DFT results

Crystal, Space group, Method, Result, lab value
RbSrLaMoO6, F-43m, DFT-PBE, density 5.228 g/cm³; mean distance to the nearest neighbour 2.202 Å; lattice constant a 8.619 Å; mean distance from the Mo site to its 6 nearest neighbours 1.933 Å, -
W4SSe7, P3m1, PBE+D3(BJ), density 9.277 g/cm³; mean distance to the nearest neighbour 2.515 Å; lattice constant a 3.270 Å; lattice constant c 25.52 Å; mean distance from the W site to its 6 nearest neighbours 2.521 Å, -
MgGeO3, C2/m, DFT-PBE, density 4.257 g/cm³; mean distance to the nearest neighbour 1.820 Å; lattice constant a 12.88 Å; lattice constant b 3.067 Å; lattice constant c 5.845 Å; β of the conventional cell 101.6 °, "MgGeO3 (ilmenite, R-3): density = 4.97 g/cm³"
ZnPbS2, R-3m, DFT-PBEsol, density 6.868 g/cm³; mean distance to the nearest neighbour 2.654 Å; lattice constant a 3.823 Å; lattice constant c 19.29 Å; mean distance from the Pb site to its 6 nearest neighbours 2.916 Å, -